DFT results

Crystal, Space group, Case, Theory, Cell volume per atom [Å^3/atom]
TaCu, P63/mmc, -, revPBE, 17
GeSi2, P-3m1, "(0001) biaxial strain, ε = -3.6%", PET-MAD-S 1.6 (machine-learned potential), 20